Computed values

An Al dopant on a Ga site (Al_Ga) (next to 1 Ga and 3 Se) in a sheet of Ga3TeSeS (site fraction 1/18) was studied in HISS+SOC (remark: doubtful), where its electron affinity equals 3.33 eV.

The (010) surface plane of ScSbTe3 [No. 62] (6.3 Å thick) was studied in HSE06, where its electron affinity equals 4.60 eV.

Within HSE06, the (001) surface of CdZrF6 [Fm-3m] (8.4 Å film) is found to have an electron affinity of 3.73 eV.

Within WC, the (100) surface of Ba4AsBr5 [Immm] (9.7 Å film) is found to have an electron affinity of 2.03 eV.

Within rev-vdW-DF2, the (11-20) surface of MgCu2Se2 [R-3m] (11.7 Å film) is found to have an electron affinity of 4.62 eV.

Within HSEsol, the (100) surface plane of cesium potassium sulfide (CsKS) [No. 129] (15.1 Å thick) is found to have an electron affinity of 0.98 eV.

Within WC, Sb substituting for Te in a sheet of Li2TeI6 (1 in 7) is found to have an electron affinity of 5.97 eV.

A (001) film of Na2TiO3 (about 8 Å thick, with Ag for the outermost Na) was studied in r2SCAN, where its electron affinity equals 3.46 eV.

Within r2SCAN, the (11-20) surface plane of sodium lithium beryllium arsenide (NaLiBe2As2) [No. 164] (9.5 Å thick) is found to have an electron affinity of 3.05 eV.

A sheet of NiC4N2H8O4 [C2/m] (1 layer) was studied in rVV10, where its electron affinity equals 3.68 eV.

A two-dimensional crystal of digallium pentatelluride [No. 12] (layer count 1) was studied in r2SCAN+D3(BJ), where its electron affinity equals 3.99 eV.

The (001) surface plane of RbBS3 [No. 14] (11.2 Å thick) was studied in r2SCAN, where its electron affinity equals 2.60 eV.